Computed values

crystal, system, theory, remark, shortest Hf–O bond length [Å], longest Hf-O bond distance [Å]
"aminated monoclinic HfO₂(001) (bridging NH₂: 3.8 nm⁻², bridging OH: 3.8 nm⁻²)", "surface Hf atom (bonded to 6 O; 1.7 Å below the adsorbate-free surface's top heavy atom) beside adsorbed atomic O, coverage = 0.95/nm2", r2SCAN+rVV10, "the surface is metastable, as it has a lower form; at best metastable, as a reacted form is lower; a bond of the surface opens", 2.00, 2.23